Computed values

According to derived from Eliashberg theory (on r2SCAN's linear response, with PBEsol's spin-orbit correction), VWTc$_{2}$ (space group Fm$\bar{3}$m) (spin-orbit: if heavy) has a clean-limit depairing current density of 120 MA/cm².